Simulation summary

a-In–Ga–Zn–O with cation ratio In:Ga:Zn = 3:1:1, O atom (bonded to 3 In and 1 Zn at 1.98 to 2.46 Å), quenched, defect-free, sample ID 3 by r2SCAN with semicore states (remark: such values missed their lab check; a learned potential made the glass) => ¹⁷O quadrupole coupling constant (C_Q) 2.74 MHz
the reaction Ir(MeCp)(chd)* → Ir(chd)* + (MeCp)* on Ir(211), chd: 1,3-cyclohexadiene by rev-vdW-DF2 => r(Ir···C) of the scissile bond in the transition structure 2.46 Å, abs(ν_imag) at the TS, rigid slab 96 cm^-1, total net Bader charge of the adsorbed species in the TS geometry -0.14 e, ZPE(TS) − ZPE(reactant state) -0.02 eV
CH3C(CH3)N + O → CH3C(CH2)N + OH reaction with all species adsorbed on Mo(110) by optB88-vdW//rev-vdW-DF2 (remark: not checked against measurements) => reaction energy with each species adsorbed separately 0.56 eV
amorphous SiO2 with one OH group to six Si (modelled as Si36O75H6), reaction Si-O + NH3 → Si-NH2 + H-O of one molecule with one Si-O bond, at one 1.62 Å bond picked as typical, with the attacked Si bonded to 4 O, and the leaving O to 2 Si at an angle of 137° to the bond, with the molecule beside it, before it reacts by r2SCAN+rVV10 (remark: the glass is a bond-switching model) => leaving-group distance d(Si–O_lg) at the attacked Si 1.62 Å, Si···N separation of the attacked centre and the guest molecule's N 3.68 Å, distance between the attacking molecule's nitrogen and the transferring hydrogen 1.02 Å, distance between the leaving-group oxygen and the transferring hydrogen 4.45 Å
2 QL α-In2Se3 film (AbBcA BaCcB from bottom to top, four-coordinate sides on the outside), biaxially strained by -1%, stacking written from the bottom layer up, anion sites capitalized by rev-vdW-DF2 (remark: not checked against measurements; a layer's own planes slip at some shifts, so it may keep its form only by symmetry; sensitive to the choice of valence shells) => spacing of the atomic planes bounding the van der Waals gap 2.941 Å
gas-phase dissociative electron attachment e⁻ + HfCl3(OiPr) → HfCl3 + OiPr⁻ by r2SCAN-D4//ωB97X-D3(BJ) (remark: not checked against measurements) => thermochemical threshold E_th(0 K) 3.63 eV
(10-14) MgCl2, reaction Mg* + 2 Cl* + NMe3(g) → Mg vacancy + MgCl2(NMe3)(g) at a top Mg atom (originally bonded to 5 Cl), lateral cell area of 1.56 nm² by RPBE//r2SCAN+rVV10 (remark: not checked against measurements) => overall energy of reaction per atom etched 1.01 eV
ZnO, Cu substituting for Zn adjacent to an O monovacancy, charge +2, spin 1/2, about Cs symmetry, nucleus: Zn with 4 O at 1.94 to 2.02 Å, 2.89 Å from the atom with the most spin, mean of 2 alike by HSE06 (remark: the isotropic part lacks core polarization) => smallest-magnitude principal value of the ⁶⁷Zn hyperfine tensor -0.98 MHz, intermediate-magnitude principal value of the ⁶⁷Zn hyperfine tensor -1.29 MHz, ⁶⁷Zn A-tensor principal value (largest by magnitude) -1.64 MHz
a-In–Ga–Zn–O with cation ratio In:Ga:Zn = 4:2:3, O atom (bonded to 3 In and 1 Ga; 2.50 Å from the defect) at an O vacancy holding two H (charge 0; as two H on metals; the missing O was bonded to 3 In; nearest metals In at 2.0 Å, In at 2.2 Å, In at 2.3 Å, Ga at 3.0 Å and Zn at 3.1 Å) by r2SCAN (remark: such values missed their lab check; a learned potential made the glass) => ¹⁷O quadrupole coupling constant (C_Q) -2.90 MHz, η_Q 0.77
a-In–Ga–Zn–O with cation ratio In:Ga:Zn = 2:1:3, In atom (bonded to 5 O; 3.93 Å from the defect) at an O vacancy holding two H (charge 0; as two H on metals; the missing O was bonded to 1 In, 1 Ga and 2 Zn; nearest metals Ga at 1.9 Å, Zn at 2.1 Å, Zn at 2.1 Å, In at 2.4 Å and Zn at 3.3 Å) by HSE06 on r2SCAN geometries (remark: such values missed their lab check, which had only other elements; a learned potential made the glass) => ¹¹⁵In quadrupole coupling C_Q (eQV_zz/h) -321 MHz
pair of neutral N and Ge atoms in vacuum, pair energy minus the sum of the isolated-atom energies, lowest state found by scalar-relativistic MP2 (remark: not checked against measurements) => two-body interaction energy at 0.4 Å separation 888.6 eV, two-body interaction energy at 0.45 Å separation 626.5 eV, two-body interaction energy at 0.5 Å separation 451.7 eV, two-body interaction energy at 0.6 Å separation 250.3 eV, two-body interaction energy at 0.7 Å separation 148.3 eV, two-body interaction energy at 0.8 Å separation 90.22 eV
the reaction SiF3CH3* → CH3* + SiF3* on Ru/Si-terminated CsCl-type RuSi(110) by harmonic transition-state theory on optB88-vdW//rev-vdW-DF2 (remark: the same calculation in rev-vdW-DF2 missed its lab check on barriers; DFT didn't follow the whole path) => log10 k_fwd (s⁻¹) at 200 °C -2.8, log10 k_fwd (s⁻¹) at 300 °C -0.4, log10 k_fwd (s⁻¹) at 400 °C 1.2, base-10 logarithm of the per-site reverse rate constant in s⁻¹ at 300 °C and unit coverages -0.4, log10 of the reaction probability per gas-surface collision at 300 °C -12.9
zinc-blende GaAs (F-43m), C on As's site by r2SCAN with HSE06 band edges + a hydrogenic model with r2SCAN's band mass (remark: spin-orbit coupling matters here, and is left out; this method missed its lab check) => charge-state transition level (0/-1) referenced to the VBM 0.03 eV, charge-state transition level (0/-1) under the CBM 1.33 eV [experiment: GaAs (F-43m): defect level above the valence band 27 meV (for C, acceptor, As site)]
an SnS-type monolayer of SnTe, at +1% biaxial strain, uniform polarization reversal at fixed lattice by r2SCAN (remark: not checked against measurements) => polarisation switching barrier 40.67 meV per 4-atom cell
non-crystalline In-Zn oxide of metal composition In:Zn = 1:3, Zn atom (bonded to 4 O; 2.84 Å from the defect) at an O vacancy (charge +2; the missing O was bonded to 1 In and 4 Zn; nearest metals Zn at 2.0 Å, Zn at 2.0 Å, In at 2.3 Å, Zn at 2.8 Å and Zn at 2.9 Å) by r2SCAN (remark: such values missed their lab check; a learned potential made the glass) => ⁶⁷Zn quadrupolar coupling constant C_Q 23.6 MHz, η_Q 0.53
amorphous SiO2 surface model (OH coverage = 4.1 nm⁻²), loss peak (mostly the O-H stretch of hydrogen-bonded OH bonded to Si; the higher in wavenumber of 2 such) in the infrared difference spectrum (after less before, reacting groups only, field normal to the surface, 20 cm-1 line width) of the step O-H* + HfCl4 → O-HfCl3* + HCl, lateral cell size 1.5 nm² by r2SCAN+rVV10 (remark: not checked against measurements; one small patch, and a learned potential made the glass; the product may have lower forms) => IR band strength lost per cell, taken as that of one line with the same peak amplitude 7.7 km/mol